## m-HfO2, Al substituting for Hf complexed with Ti substituting for Hf (Al(Hf)–Ti(Hf)), charge 0, spin 1/2, about C1 symmetry, nucleus: Hf with 7 O at 2.04 to 2.26 Å, 3.65 Å from the atom with the most spin
HSE06 hybrid DFT results
remark: a lower, rearranged state exists; the isotropic part lacks core polarization
isotropic ¹⁷⁷Hf hyperfine coupling a: -1.20 MHz
axial ¹⁷⁷Hf hyperfine coupling b (A∥ = a + 2b): -0.06 MHz